Calculated properties

crystal & space group & functional & mean density of states in a window of roughly ±0.2 eV centred on E$_{F}$ [states/eV per atom] \\
\hline
Rh2CdZn3 & Cmmm & r2SCAN meta-GGA & 0.306 \\